{"formula": "2H-AlN", "case": "nearest-neighbor Sc_{Al}–V_{Al} pair, lowest-energy configuration for each charge state", "xc": "HSE06", "remark": "not checked against measurements", "algebraically smallest eigenvalue of Pij, the elastic dipole tensor, in the -1 charge state with EF at the valence-band edge (positive if the crystal expands) [eV]": -0.4, "intermediate principal value of the elastic dipole tensor (positive = expansive) for charge state -1, Fermi level at the VBM [eV]": 21.3, "highest principal component of the elastic dipole tensor, P_max (charge state -1, Fermi level at the valence band maximum, positive for expansion of the host) [eV]": 22.2}
{"formula": "monoclinic ZrO2", "sg": "P21/c", "case": "Ge on Zr's site next to Ge on Zr's site, in its lowest form at each charge", "xc": "HSE06", "remark": "not checked against measurements", "algebraically smallest eigenvalue of Pij, the elastic dipole tensor, in the -2 charge state with EF at the valence-band edge (positive if the crystal expands) [eV]": -5.0, "intermediate principal value of the elastic dipole tensor (positive = expansive) for charge state -2, Fermi level at the VBM [eV]": 3.8, "highest principal component of the elastic dipole tensor, P_max (charge state -2, Fermi level at the valence band maximum, positive for expansion of the host) [eV]": 10.9}
{"formula": "ferroelectric orthorhombic HfO2", "case": "nearest-neighbor Sr_{Hf}–Ti_{Hf} pair, lowest-energy configuration for each charge state", "xc": "HSE06", "remark": "not checked against measurements", "algebraically smallest eigenvalue of Pij, the elastic dipole tensor, in the -2 charge state with EF at the valence-band edge (positive if the crystal expands) [eV]": 11.0, "intermediate principal value of the elastic dipole tensor (positive = expansive) for charge state -2, Fermi level at the VBM [eV]": 14.1, "highest principal component of the elastic dipole tensor, P_max (charge state -2, Fermi level at the valence band maximum, positive for expansion of the host) [eV]": 23.9}
{"formula": "corundum (Al2O3)", "case": "nearest-neighbor Cl_{O}–Ge_{Al} pair, lowest-energy configuration for each charge state", "xc": "DD-r2SCAN", "remark": "the supercell may bias an open shell's anisotropy; not checked against measurements", "algebraically smallest eigenvalue of Pij, the elastic dipole tensor, in the -1 charge state with EF at the valence-band edge (positive if the crystal expands) [eV]": 28.2, "intermediate principal value of the elastic dipole tensor (positive = expansive) for charge state -1, Fermi level at the VBM [eV]": 47.2, "highest principal component of the elastic dipole tensor, P_max (charge state -1, Fermi level at the valence band maximum, positive for expansion of the host) [eV]": 55.5}
{"formula": "ordered Hf0.5Zr0.5O2", "sg": "Pc", "case": "nearest-neighbor F_{O}–Y_{Hf} pair, ordered alloy, ground-state structure in each charge state", "xc": "DD-r2SCAN", "remark": "not checked against measurements", "lowest eigenvalue of the elastic dipole tensor in charge state 0 (positive for lattice expansion) [eV]": 6.8, "median of the three elastic dipole tensor eigenvalues for the defect with charge 0 (positive when the crystal tends to expand) [eV]": 8.9, "elastic dipole tensor, max. principal value (q = 0, > 0 for expansion) [eV]": 13.0}
{"formula": "4H-SiC", "sg": "P63mc", "case": "N on C's site next to Ti on Si's site, in its lowest form at each charge", "xc": "r²SCAN", "remark": "not checked against measurements", "lowest eigenvalue of the elastic dipole tensor in charge state 0 (positive for lattice expansion) [eV]": -0.9, "median of the three elastic dipole tensor eigenvalues for the defect with charge 0 (positive when the crystal tends to expand) [eV]": 7.3, "elastic dipole tensor, max. principal value (q = 0, > 0 for expansion) [eV]": 10.3}
{"formula": "wurtzite ZnO", "sg": "P63mc", "case": "Li on Zn's site next to Sn on Zn's site, in its lowest form at each charge", "xc": "r²SCAN", "remark": "not checked against measurements", "algebraically smallest eigenvalue of Pij, the elastic dipole tensor, in the +1 charge state with EF at the valence-band edge (positive if the crystal expands) [eV]": 2.5, "intermediate principal value of the elastic dipole tensor (positive = expansive) for charge state +1, Fermi level at the VBM [eV]": 9.3, "highest principal component of the elastic dipole tensor, P_max (charge state +1, Fermi level at the valence band maximum, positive for expansion of the host) [eV]": 9.6}